Computed values

Within r²SCAN+rVV10, atomic F adsorbed on fluorinated monoclinic HfO2(-111), with 18.3 F per nm² (0.76/nm² coverage) (remark: the surface is metastable, as it has a lower form; a bond of the surface opens) is found to have a shortest bond from adsorbate F to surface Hf of 2.06 Å.